DFT results

gas-phase reaction InCl2(NMe2) → InHCl2 + MeN=CH2; ωB97M(2)//PBE0-D3(BJ) (remark: not checked against measurements); one-step enthalpic barrier at 298 K: 164.8 kJ mol⁻¹
gas-phase reaction Si(CH3)3(NHSi(CH3)3) + SiF(OSiH3)3 → SiF(CH3)3 + Si(CH3)3(NHSi(OSiH3)3), second reactant: a molecular model of a fluoride; surface modeled: silica; PW6B95-D3(BJ)//ωB97X-D3(BJ) (remark: not checked against measurements; part of the path wasn't followed, so the barrier may be higher); enthalpy of activation at 298 K (singlet pathway, from separated reactants): 77.3 kJ mol⁻¹
the gas-phase reaction Ge(NEt2)2 → GeH(NEt2) + EtN=CHMe; ωB97M-V//PBE0-D3(BJ) (remark: not checked against measurements); one-step enthalpic barrier at 298 K: 134.9 kJ mol⁻¹; Gibbs free energy of activation at 298 K and 1 bar (one step): 135 kJ mol⁻¹; Gibbs free energy of activation at 500 K and 1 bar (one step): 134 kJ mol⁻¹; Gibbs free energy of activation at 700 K and 1 bar (one step): 134 kJ mol⁻¹
homogeneous gas reaction in which IrCl(CO)3 oxidatively adds Si2H6 to afford Ir(SiH3)2Cl(CO)3; CCSD(T)//ωB97X-D3(BJ) (remark: the same calculation in ωB97M-V missed its lab check on activation energies; its basis overbinds saddles with such heavy atoms, so the barrier is probably too low); enthalpy of activation at 298 K (singlet pathway, from separated reactants): 47.6 kJ mol⁻¹
gas-phase reaction W(OMe)5 → WH(OMe)4 + HCHO; r²SCAN-D4//PBE0-D3(BJ) (remark: not checked against measurements; the saddle lies below the separated products; the functionals disagree widely); one-step enthalpic barrier at 298 K: 146.8 kJ mol⁻¹
gas-phase oxidative addition Ru(chd)(CO)2 + CH4 → RuH(CH3)(chd)(CO)2, chd: 1,3-cyclohexadiene; ωB97M-V//ωB97X-D3(BJ) (remark: this method missed its lab check on activation energies); enthalpy of activation at 298 K (singlet pathway, from separated reactants): 56.9 kJ mol⁻¹
the gas-phase abstraction HfCl4 + SiCl3 → HfCl3 + SiCl4; PBE0-D3(BJ)//ωB97X-D3(BJ) (remark: the same calculation in ωB97M-V missed its lab check on activation energies; the saddle lies below the separated products; strong spin-orbit coupling is left out); enthalpy barrier at 298 K with respect to the free reactants on the doublet potential energy surface: 21.2 kJ mol⁻¹
gas-phase reaction NiI2 + SiH4 → NiHI + SiH3I; ωB97M(2)//PBE0-D3(BJ) (remark: not checked against measurements; the saddle lies below the separated products; oxidative addition wasn't searched); Δ‡H (one step, 298 K, from separated reactants): 70.0 kJ mol⁻¹
gas-phase reaction SiCl3N(CH3)2 → CH3NCH2 + SiHCl3; rev-vdW-DF2//PBE0-D3(BJ) (remark: the same calculation in ωB97M-V missed its lab check on main-group barriers); enthalpy barrier at 298 K for one step: 282.1 kJ mol⁻¹
the gas-phase reaction Hf(CH3O)(MeCp)2(CH3) + SiH3OH → Hf(OSiH3)(CH3O)(MeCp)(CH3) + MeCpH, second reactant: a molecular model of a lone silanol, in its smallest model; surface modeled: silica; MeCpH: 1-methylcyclopentadiene; ωB97M-V//ωB97X-D3(BJ) (remark: not checked against measurements); enthalpy of activation at 298 K (singlet pathway, from separated reactants): 52.3 kJ mol⁻¹
the gas-phase reaction SiH3(NHEt) → SiH2 + EtNH2; r²SCAN-D4//PBE0-D3(BJ) (remark: not checked against measurements; the saddle lies below the separated products); one-step enthalpic barrier at 298 K: 267.6 kJ mol⁻¹
exchange reaction NbF5(g) + Si2H6(g) → NbHF4(g) + SiH3SiH2F(g); PW6B95-D3(BJ)//ωB97X-D3(BJ) (remark: not checked against measurements); enthalpy of activation at 298 K (singlet pathway, from separated reactants): 66.2 kJ mol⁻¹
gas-phase reaction HfCpCl3 + Si(CH3)(OSiH3)3 → Hf(CH3)Cl3 + Si(OSiH3)3(cyclo[CHCHCHCHCH]), second reactant: a molecular model of a methyl; surface modeled: a low-k organosilicate; r²SCAN-D4//ωB97X-D3(BJ) (remark: not checked against measurements; another of the model's groups binds in the highest saddle, which may lie too low; part of the path wasn't followed, so the barrier may be higher); enthalpy of activation at 298 K (singlet pathway, from separated reactants): 222.1 kJ mol⁻¹
the gas-phase reaction GaH2(NEt2) → GaH3 + EtN=CHMe; ωB97M(2)//PBE0-D3(BJ) (remark: not checked against measurements); one-step enthalpic barrier at 298 K: 141.6 kJ mol⁻¹
gas-phase reaction BH2(OtBu) → BH2(OH) + Me2C=CH2; CCSD(T)//PBE0-D3(BJ) (remark: not checked against measurements); one-step enthalpic barrier at 298 K: 242.0 kJ mol⁻¹
gas-phase reaction Si(CH3)3(OCH(CH2N(CH3)2)(CH3)) → CH3N(CH3)CH2C(CH3)O + SiH(CH3)3; r²SCAN-D4//PBE0-D3(BJ) (remark: the same calculation in ωB97M-V missed its lab check on main-group barriers); enthalpy barrier at 298 K for one step: 271.0 kJ mol⁻¹
exchange reaction PtCl2(CO)2(g) + SiH2Cl2(g) → PtHCl(CO)2(g) + SiHCl3(g); PW6B95-D3(BJ)//ωB97X-D3(BJ) (remark: not checked against measurements); enthalpy of activation at 298 K (singlet pathway, from separated reactants): 99.5 kJ mol⁻¹
gas-phase abstraction Al(CH3CH(CH3)O)(CH3)2 + CH3 → Al(CH3C(CH3)O)(CH3)2 + CH4; PW6B95-D3(BJ)//ωB97X-D3(BJ) (remark: the same calculation in ωB97M-V missed its lab check on activation energies); enthalpy barrier at 298 K with respect to the free reactants on the doublet potential energy surface: 17.6 kJ mol⁻¹
gas-phase reaction Rh(MeCp)(chd) → Rh(cyclo[CH2CHCHCHCHCH]) + MeCpH, MeCpH: 1-methylcyclopentadiene, chd: 1,3-cyclohexadiene; optB88-vdW//PBE0-D3(BJ) (remark: the same calculation in ωB97M-V missed its lab check on main-group barriers; the saddle lies below the separated products); enthalpy barrier at 298 K for one step: 239.1 kJ mol⁻¹
gas-phase reaction SiMe2Cl2 + H2O → SiMeCl2(OH) + CH4; ωB97M(2)//PBE0-D3(BJ) (remark: not checked against measurements; the barrier from the reactants' complex may be much higher); Δ‡H (one step, 298 K, from separated reactants): 193.7 kJ mol⁻¹
gas-phase reaction MoOF4 + Si(CH3)(OSiH3)3 → Mo(OSi(OSiH3)3)(CH3)F4, second reactant: a molecular model of a methyl; surface modeled: a low-k organosilicate; r²SCAN-D4//ωB97X-D3(BJ) (remark: not checked against measurements); enthalpy of activation at 298 K (singlet pathway, from separated reactants): 187.4 kJ mol⁻¹
gas-phase reaction RuCp2 + H2O → RuCp(OH) + CpH; ωB97M-V//PBE0-D3(BJ) (remark: not checked against measurements; the saddle lies below the separated products; the barrier from the reactants' complex may be much higher); Δ‡H (one step, 298 K, from separated reactants): 223.4 kJ mol⁻¹; apparent Gibbs free energy barrier of the single step at 298 K and 1 bar, relative to infinitely separated reactants: 260 kJ mol⁻¹; apparent Gibbs free energy barrier of the single step at 500 K and 1 bar, relative to infinitely separated reactants: 286 kJ mol⁻¹; apparent Gibbs free energy barrier of the single step at 700 K and 1 bar, relative to infinitely separated reactants: 311 kJ mol⁻¹
gas-phase reaction BH2OCH(CH2N(CH3)2)(CH3) → CH3N(CH3)CH2CHCH2 + BH2OH; PBE0-D3(BJ) (remark: the same calculation in ωB97M-V missed its lab check on main-group barriers); enthalpy barrier at 298 K for one step: 251.5 kJ mol⁻¹; activation entropy at 298 K and 1 bar (one step): -4 J/(mol K)
the gas-phase reaction InMe2(dmp) + NH3 → InMe2(NH2) + NMe2Pr, dmp: 3-dimethylaminopropyl; r²SCAN-D4//PBE0-D3(BJ) (remark: not checked against measurements; the barrier from the reactants' complex may be much higher); Δ‡H (one step, 298 K, from separated reactants): 92.7 kJ mol⁻¹